Simulation summary

r2SCAN+rVV10 run on Sb adatom on a free-standing 1T-HfS2 monolayer containing a single top-layer S vacancy, at the transition state for passing through (remark: the spin state depends on the k-mesh) finished: site-projected moment of Sb (Hirshfeld scheme) = 0.00 μB, total spin moment of the cell = 1 μB
r2SCAN+rVV10 run on Al-doped antipolar orthorhombic Pbca ZrO2 with 6.25% Al on the cation sites and 1.56% charge-compensating O vacancies on the O sites, clamped to the polar phase's (111) plane at +2% biaxial strain, in its own lowest orientation, one quasi-random Zr30Al2O63 cell (remark: not checked against measurements; the polar phase is strongly distorted) finished: film energy relative to the polar orthorhombic phase (Pca2_1) film = 36.1 meV per formula unit
r2SCAN with semicore states run on amorphous In-Ga-Zn oxide (In:Ga:Zn = 5:1:3), In atom (bonded to 5 O at 2.07 to 2.31 Å), defect-free, quenched sample 2 (remark: such values missed their lab check, which had only other elements; a learned potential made the glass) finished: QCC C_Q for In-115 = -175 MHz
HSE06 (partly with r2SCAN force constants) + T-matrix and Boltzmann transport run on zinc-blende InP (F-43m), C on In's site, charge +1, no free-carrier scattering, 1e20 defects/cm³ (remark: the same calculation in r2SCAN missed its lab check on dopants that give free carriers) finished: average phonon-defect relaxation rate 1/τ at 0.5 THz, mass mismatch only = 0.035 ns⁻¹, average phonon-defect relaxation rate 1/τ at 1 THz, mass mismatch only = 0.59 ns⁻¹, average phonon-defect relaxation rate 1/τ at 1.5 THz, mass mismatch only = 3.5 ns⁻¹, average phonon-defect relaxation rate 1/τ at 2 THz, mass mismatch only = 14 ns⁻¹, average phonon-defect relaxation rate 1/τ at 3 THz, mass mismatch only = 73 ns⁻¹
transition-state theory on rev-vdW-DF2//r2SCAN+rVV10 run on a-SiO2 with an OH site density of 4.1 sites/nm², reaction C2H3O2* + NH3 → AcOH + NH2* at a full inhibitor layer of acetic acid (bound by AcOH + OH* → C2H3O2* + H2O; 3.4 per nm²), 1.45 nm² cell, gas at 10 Pa (remark: r2SCAN+rVV10 missed its lab check on layers' densities and losses; a higher saddle may lie on the way; one patch of a glass that a learned potential made; the slab has a lower form) finished: Arrhenius activation energy E_a with the adsorbed state as initial state, T = 250 °C = 0.72 eV, log k (base 10, k in s⁻¹) for the surface reaction from the adsorbed state at 250 °C = 4.1, log k_b (base 10, backward reaction, s⁻¹) at 250 °C = 8.1, log10 of the probability of reaction per gas-surface collision at 250 °C = -7.6
r2SCAN with HSE06 band edges run on ordered Ga0.125Al0.875N (Cm, No. 8), Ru_i defect, an ordered alloy (remark: a lower state may be missing; less sure for a partly filled d or f shell; a charge may not be stable; the host's gap may be too narrow) finished: donor level (+/0) above E_v = 3.52 eV, donor level (+/0) below E_c = 1.71 eV
rev-vdW-DF2 run on bare TiN(100), ordered monolayer of the thiol C6H6S (R-SH → RS* + ½ H2, R = phenyl), 3.2 molecules per nm², 2 per cell (remark: not checked against measurements) finished: ΔE_rxn per molecule (vs uncoated surface + gas, negative if favourable) = -1.66 eV, ΔE_rxn per unit area (vs uncoated surface + gas, negative if exothermic) = -5.3 eV/nm², work function Φ of the uncoated substrate = 3.18 eV
r2SCAN+rVV10 run on monoclinic (P21/c) Hf0.5Zr0.5O2 with Sc on 18.8% of the cation sites and compensating vacancies on 4.69% of the O sites, stress-free, one quasi-random Hf13Zr13Sc6O61 cell finished: mean static k value at fixed strain = 17.6, minimum principal value of the static relative permittivity tensor at fixed strain = 15.6, middle principal static relative permittivity at fixed strain = 18.1, maximum principal value of the clamped static dielectric tensor (constant strain) = 19.2
ωB97M-V/SMD//B3LYP-D4 run on aqueous oxidation of the Si-C bond of Si(OSiH3)3-CH3 (a cluster model of a low-k organosilicate) by H2O2 with F⁻, 3 further explicit waters, etchant at 1 mol/L, its parts already together, multistep oxidation (remark: this method missed its lab check) finished: Gibbs free energy of the reactant complex relative to the separated reactants at 25 °C = 28.3 kJ mol⁻¹, relative Gibbs energy of TS1 (Si-O bond forming and H transfer, 25 °C, separated reactants taken as zero) = 74.3 kJ mol⁻¹, free energy of the adduct intermediate relative to the isolated reactants at 25 °C = 69.4 kJ mol⁻¹, Gibbs energy of the second transition state relative to the separated reactants (C-O forms, Si-C breaks, O-O breaks and H transfer, 25 °C) = 157.9 kJ/mol, relative Gibbs energy of the post-reaction complex (25 °C, separated reactants as zero) = -310.2 kJ mol⁻¹
RPBE//rev-vdW-DF2 run on ring opening of adsorbed cyclo[C(C)CCC(C)CHCH] to CCCHCHC(C)CC* on Ru(10-15) finished: activation energy from the adsorbed reactant = 1.05 eV
r2SCAN run on wurtzite GaN with Gd on 50% of the cation sites, stress-free, one quasi-random Ga24Gd24N48 cell (remark: the same calculation in r2SCAN+rVV10 missed its lab check) finished: ε_∞ perpendicular to c = 6.33, out-of-plane optical dielectric constant (parallel to c) = 6.43
harmonic transition-state theory on rev-vdW-DF2 run on the reaction cyclo[CH2CH2CH2CHCHCH]* → chd* + H* on Mo/N-terminated β-Mo2N(001), chd: 1,3-cyclohexadiene (remark: this method missed its lab check on barriers) finished: log10 k_f(200 °C) in s⁻¹ = 10.1, log10 k_f(300 °C) in s⁻¹ = 10.7, log10 k_f(400 °C) in s⁻¹ = 11.1, common logarithm of the rate constant of the back reaction in s⁻¹ per site, at 300 °C and unit coverages = 6.3
scalar-relativistic r2SCAN run on isolated neutral N–Mg atom pair, lowest electronic state found finished: energy separation of the two lowest-lying electronic configurations found at an internuclear distance of 0.2 Å = 0.32 eV, energy separation of the two lowest-lying electronic configurations found at an internuclear distance of 0.25 Å = 0.57 eV, energy separation of the two lowest-lying electronic configurations found at an internuclear distance of 0.3 Å = 0.46 eV, energy separation of the two lowest-lying electronic configurations found at an internuclear distance of 0.35 Å = 0.21 eV, energy separation of the two lowest-lying electronic configurations found at an internuclear distance of 0.4 Å = 0.29 eV, energy separation of the two lowest-lying electronic configurations found at an internuclear distance of 1.3 Å = 0.22 eV
rev-vdW-DF2 run on (110) face of bare molybdenum, ordered monolayer of the sulfonic acid C18H38O3S (R-SO3H → RSO3* + ½ H2, R = octadecyl), 4.09 molecules per nm², 2 per cell (remark: this kind of calculation missed its lab check; such changes were mostly too negative) finished: work function change upon coating = -2.92 eV
B2GP-PLYP-D3(BJ)//ωB97X-D3(BJ) run on vapor-phase elimination of atomic F from CF2ClBr to give CFClBr (remark: not checked against measurements) finished: BDE at 0 K = 4.75 eV
ωB97M-V/SMD//B3LYP-D4 with no outer waters run on Ce(C6H4O2)(H2O)7⁺ (aq), tricapped trigonal prismatic, doublet, ligand bound by 2 phenolic O; ligand, in any protonation state: catecholate finished: lowest Wiberg bond order from Ce to the ligand's phenolic O = 0.48, highest Wiberg bond order from Ce to the ligand's phenolic O = 0.51, min. Ce–O(aqua) Wiberg bond order (WBO) = 0.22, largest Ce–O(water) Wiberg bond index = 0.27
RPBE on rescaled r2SCAN geometries run on Cu (Fm-3m), free-standing 4.05 nm thick (110) film, 32 atomic layers (remark: this method missed its lab check on elements' work functions) finished: work function = 4.17 eV
PBEsol ΔSCF on r2SCAN+rVV10 geometries run on hydroxylated α-Al2O3(0001) slab carrying 15.3 bridging OH groups per square nanometer of surface, P atom (bonded to 5 F, and to O of the surface) of intact adsorbed PF5, coverage 0.73 per nm² (remark: its lab check passed, but had no case like this; at best metastable, as a reacted form is lower; a bond of the surface opens) finished: binding energy E_b of the phosphorus 2p3/2 level with respect to the vacuum level of the surface without adsorbates (calibrated to one measured line) = 140.30 eV
HSE06 on r2SCAN geometries run on amorphous In-Ga-Zn-O (In:Ga:Zn = 10:1:1), In atom (bonded to 5 O; to 6 O without the defect; 2.36 Å from the defect) at an O vacancy holding one H (charge +1; as H on metal; the missing O was bonded to 3 In; nearest metals In at 2.1 Å, In at 2.3 Å, In at 2.4 Å, In at 2.9 Å and Zn at 3.2 Å) (remark: such values missed their lab check, which had only other elements; a learned potential made the glass) finished: QCC C_Q for In-115 = -224 MHz
r2SCAN+rVV10 run on Ag(111) with an adatom, 1.80 nm² cell finished: work function = 4.35 eV
r2SCAN+rVV10 run on otherwise H-covered Si(001)-2×1 with unrebonded SB steps, reaction AsH2* + H* → AsH* + H2(g) (elimination from an adsorbed fragment; the group's H leaves with the other site's H, and its As atom bonds to that site) at two neighbouring atoms of a step's edge (Si-AsH2 and Si-H), 4.73 nm² cell (remark: not checked against measurements) finished: E_a from the start of the path = 1.99 eV, E_a,rev (from adsorbed products) = 1.09 eV
scalar-relativistic CCSD(T) run on isolated neutral N–Hf atom pair, lowest electronic state found, spin-unrestricted (remark: less sure, as one determinant describes the pair poorly; unlike r2SCAN's) finished: excess of α over β electrons at an interatomic distance of 0.8 Å = 1
RPBE//rev-vdW-DF2 run on CH3O* on the Si-terminated hexagonal MoSi2(10-11) surface (remark: the same calculation in rev-vdW-DF2 missed its lab check) finished: ΔE_form with CH4, H2O and H2 gases as the energy reference = 0.63 eV
PBEsol + dilute-defect thermodynamics run on YSi (Cmcm, No. 63), Y_Si defect (remark: not checked against measurements) finished: effective formation energy at 300 °C in the stoichiometric crystal = 4.71 eV, E_f^eff (300 °C, 0.2 at.% excess Si) = 7.23 eV, E_f^eff (300 °C, 0.2 at.% excess Y) = 0.11 eV
DD-PBE0 on HSE06 geometries run on β-Ga2O3, Ni_Ga defect, charge 0, spin 1/2, on the Ga site with 6 O at a mean 2.00 Å, about C1 symmetry, nucleus: Ni with 6 O at 1.89 to 2.12 Å, part of the defect and with the most spin finished: spin-up minus spin-down electron count in the atom's Voronoi cell = 0.908 electrons
HSE06 on r2SCAN geometries run on amorphous gallium-zinc oxide (1:5 Ga:Zn), Zn atom (neighbours O at 1.97, 1.99, 2.02, 2.13 and 2.25 Å; nearest metal Zn at 2.94 Å; 4.89 Å from the defect) at interstitial H (charge 0; as H on metal; nearest metals Zn at 1.7 Å, Zn at 1.8 Å, Zn at 3.0 Å, Zn at 3.1 Å and Zn at 3.3 Å) (remark: a learned potential made the glass; the isotropic part lacks core polarization; this form is never the stable one in HSE06) finished: ⁶⁷Zn Fermi contact coupling constant = -8.0 MHz, ⁶⁷Zn hyperfine coupling A_xx (smallest-magnitude principal value) = -5.9 MHz, ⁶⁷Zn hyperfine principal value (intermediate in magnitude) = -8.7 MHz, ⁶⁷Zn HFC tensor principal value of greatest magnitude = -9.3 MHz
HSE06 (partly with r2SCAN force constants) + T-matrix and Boltzmann transport run on diamond-cubic Ge (Fd-3m, No. 227), Li_i defect, charge +1, no free-carrier scattering, 1e20 defects/cm³ (remark: the same calculation in r2SCAN missed its lab check on dopants that give free carriers) finished: loss of lattice thermal conductivity (LTC) at 300 K = 10 %, extra thermal resistivity at T = 300 K = 1.7 m K/kW
ωB97M-V//ωB97X-D3(BJ) run on the gas-phase dissociative ionization e⁻ + InMeEt → InEt⁺ + CH3 + 2 e⁻ (remark: not checked against measurements) finished: thermodynamic threshold energy at 0 K = 8.13 eV
PBE0-D3(BJ)//ωB97X-D3(BJ) run on gas-phase electron-impact dissociative ionization e + Zr(OH)2 → Zr(OH)⁺ + OH + 2e (remark: not checked against measurements; a ground state's spin is unsure) finished: thermodynamic threshold energy at 0 K = 11.49 eV
RPBE at r2SCAN's lattice run on monoclinic HfO2, Nb_Hf–C_O, charge +3, at a 3-fold site of O, C1 symmetry (remark: the structure may be metastable in r2SCAN) finished: mean separation of the defect's carbon atom from 2 neighbouring oxygen atoms = 1.503 Å
r2SCAN+rVV10 run on Br-substituted, OH-terminated amorphous InGaZnO4 (rearranged, 3.4 OH nm⁻² replaced), 1.16 nm² cell (remark: a rebuilt layer, which a real surface needn't reach; one patch of a glass that a learned potential made) finished: valence band maximum of the slab's upper half relative to vacuum = -7.07 eV, lowest unoccupied state in the upper half of the slab, referenced to the vacuum level = -4.89 eV
B2GP-PLYP-D3(BJ)//ωB97X-D3(BJ) run on gaseous AlMe(NMe2), name: (dimethylamido)(methyl)aluminium (remark: not checked against measurements) finished: vertical IE = 7.10 eV, adiabatic IE = 6.20 eV, EA_v = 0.58 eV, adiabatic electron affinity (AEA) = 0.91 eV, vertical electron detachment energy of the anion = 1.16 eV